When HfCu₂Te₃ [#11] is calculated with r²SCAN+D3(BJ), the Hf-site bond length averaged over the 10 nearest neighbours is 2.921 Å.